Computed values

When selenium diffusion along the Σ5 (210)[001] symmetric tilt grain boundary in fcc silver is calculated with r2SCAN (remark: this method missed its lab check; may depend on the cell's width), the Se_Ag–V_Ag pair migration barrier along [001] is 0.48 eV, the Se_Ag–V_Ag pair migration barrier along [1$\bar{2}$0] is 0.64 eV, the Se interstitial(cy) migration barrier along [001] is 0.47 eV and the Se interstitial(cy) migration barrier along [1$\bar{2}$0] is 0.48 eV.